DFT results

Formula & Symmetry & System & Theory & Remark & Reciprocal of the direction-averaged inverse hole effective mass [m₀] \\
\hline
Mg$_4$TiSiO$_8$ & F-43m & - & PBE & - & 2.262 \\
cubic double perovskite Sr$_2$ZnWO$_6$ & - & pressurized to 2 GPa & PBEsol & doubtful & 0.698 \\